Computed values

| Crystal | Space group | Method | Remark | Enthalpy of mixing ΔH_mix from the P-43m end members CuGaC4N4 and CuGaC4P4 [meV per atom] |
|---|---|---|---|---|
| CuGaC4P2N2 | Cmm2, orthorhombic | PBEsol | doubtful: the cell and its end members may not have kept one structure | -37.07 |